Computed values

According to PBEsol ΔSCF on r²SCAN+rVV10 geometries, a surface Zn atom (bonded to 4 O; 1.3 Å below the adsorbate-free surface's top heavy atom; one of 3 alike) beside reacted AlEt3 (split into C4H10Al (on O) and C2H5 (on Zn)) on hydroxylated wurtzite ZnO(0001) (5.6 bridging OH/nm²) (θ = 0.92 nm⁻²) (remark: its lab check passed, but had no case like this; the slab has an unscreened polarization field; the slab's own field lowers the top's lines by roughly 0.2 eV against the substrate's; other products may be lower) has a Zn 2p3/2 relative binding energy (substrate line set to zero) of 0.33 eV.